Calculated properties

Meep, on r²SCAN with the gap of HSE06 run on Y3InRh4O12 (Pm, monoclinic) finished: wire-grid extinction ratio at 193 nm = 39.9 dB, wire-grid transmittance at 193 nm = 27 %
Meep, on r²SCAN with the gap of HSE06 run on orthorhombic perovskite NaTaO3 (Pnma, orthorhombic) finished: wire-grid extinction ratio at 193 nm = 37.3 dB, wire-grid transmittance at 193 nm = 26 %